{"formula": "SiO2 on the polar faces of 4H-SiC", "case": "C dangling bond (backed by three Si) with P in place of the C (charge 0; 0.3 Å into the 4H-SiC from the interface at the C face (000-1) of 4H-SiC; nearest its centre are P at 0.0 Å, Si at 2.2 Å and Si at 2.2 Å) in a stack", "xc": "PBEsol on HSE06 geometries", "remark": "atoms' shifts narrowly missed their lab check; one small model of the interface", "initial-state shift in the 2p binding energy of one silicon atom caused by the defect centered 3.2 Å away [eV]": -0.05, "initial-state shift in the 1s binding energy of one oxygen atom caused by the defect centered 3.4 Å away [eV]": 0.01, "initial-state shift in the 2p binding energy of one silicon atom caused by the defect centered 3.5 Å away [eV]": -0.03}